Simulation summary

Compound, Space group, Functional, Root-mean-square displacement of Te along one axis at 298 K by r2SCAN with dispersion forces [Å]
NaGaTe2, I4/mcm, "r2SCAN+rVV10, harmonic", 0.1271